DFT results

Compound	Case	Method	Remark	E_slab+ads − E_slab − E_ads,free [eV]
Hf(NEtMe)4 adsorbed on amorphous Si3N4 with 4.3 NH2 and 4.3 NH per nm²	coverage 0.43 per nm², intact	r2SCAN+rVV10	not checked against measurements; partly dissociated, with a bond stretched by over 18%; one small patch, and a learned potential made the glass; the surface is metastable, as it has a lower form; a bond of the surface opens	-1.40